SCAN+rVV10 predicts that PbCa<sub>3</sub>O<sub>4</sub> (Pm-3m) has a formation enthalpy of -2.71 eV atom⁻¹. TM predicts that Sc2Se3 (Immm) (remark: doubtful: it includes the strain energy of another functional's geometry) has a formation enthalpy of -1.21 eV atom⁻¹. r2SCAN+rVV10 gives Pb<sub>3</sub>Si (Pmma) (remark: doubtful: it includes the strain energy of another functional's geometry) a formation enthalpy of 0.37 eV atom⁻¹. HSE06 predicts that La<sub>3</sub>Sb<sub>2</sub>Te (P-3m1) has a formation enthalpy of -1.66 eV atom⁻¹. MS1 predicts that Cs<sub>2</sub>Te<sub>5</sub> (C2/m) has a formation enthalpy of -0.64 eV atom⁻¹. r2SCAN predicts that BaMgAg5P2 (P4/mmm) (remark: doubtful: it includes the strain energy of another functional's geometry) has a formation enthalpy of -0.32 eV atom⁻¹. In the lab, CuZn (Pm-3m) shows a formation enthalpy of -23 kJ/mol. RPA@r2SCAN predicts that CuZn (Pmmn) (remark: doubtful: it includes the strain energy of another functional's geometry) has a formation enthalpy of -0.07 eV atom⁻¹. PET-OMat-S (machine-learned potential) gives Ca<sub>2</sub>ZrS<sub>2</sub>Se<sub>2</sub> (I4/mmm) a formation enthalpy of -1.61 eV atom⁻¹. r2SCAN+rVV10 gives Pt<sub>3</sub>SSe<sub>5</sub> (Cm) a formation enthalpy of -0.45 eV atom⁻¹. PET-OMat-S (machine-learned potential) gives Nb<sub>5</sub>TaC<sub>3</sub>N<sub>3</sub> (P3m1) a formation enthalpy of -0.71 eV atom⁻¹. PBEsol predicts that TiTa<sub>2</sub>Mo<sub>6</sub> (P-31m) has a formation enthalpy of -0.12 eV atom⁻¹. r2SCAN gives LaInH<sub>6</sub> (R-3m) a formation enthalpy of -0.05 eV atom⁻¹. SG4 predicts that Zr<sub>6</sub>AgAu (Pm-3) has a formation enthalpy of -0.22 eV atom⁻¹. r2SCAN+rVV10 gives Sb<sub>8</sub>Te<sub>3</sub> (R-3m) a formation enthalpy of -0.05 eV atom⁻¹. MACE-MPA-0 (machine-learned potential) predicts that AgZnInTe<sub>3</sub> (Cm) has a formation enthalpy of -0.37 eV atom⁻¹. r2SCAN gives Sn3Pb3Se5Te (P3m1) a formation enthalpy of -0.51 eV atom⁻¹. PBEsol gives Ti<sub>7</sub>In<sub>4</sub> (R-3m) a formation enthalpy of -0.09 eV atom⁻¹. rev-vdW-DF2 gives Sn<sub>3</sub>ZrS<sub>3</sub>Se<sub>5</sub> (Cm) a formation enthalpy of -0.64 eV atom⁻¹. PBEsol gives Sb<sub>2</sub>Au<sub>2</sub>Sn (P3m1) a formation enthalpy of 0.01 eV atom⁻¹. PET-OMat-S (machine-learned potential) predicts that NaBaAgSnS<sub>4</sub> (I-4) has a formation enthalpy of -0.98 eV atom⁻¹. PBEsol gives Mg<sub>6</sub>MnAs<sub>2</sub> (P-62m) (P-62m order with 42% unlike pairs) (remark: not the ground state) a formation enthalpy of -0.12 eV atom⁻¹. rMS-RPBEl gives Ba<sub>2</sub>CaMnO<sub>6</sub> (Fm-3m) (remark: doubtful: it includes the strain energy of another functional's geometry) a formation enthalpy of -2.10 eV atom⁻¹. r2SCAN+rVV10 predicts that Co<sub>2</sub>InAg<sub>3</sub>Al<sub>4</sub> (Amm2) (remark: doubtful: it includes the strain energy of another functional's geometry) has a formation enthalpy of -0.21 eV atom⁻¹. RPA@PBEsol gives TiRhCoCu (F-43m) (remark: doubtful: it includes the strain energy of another functional's geometry) a formation enthalpy of -0.29 eV atom⁻¹.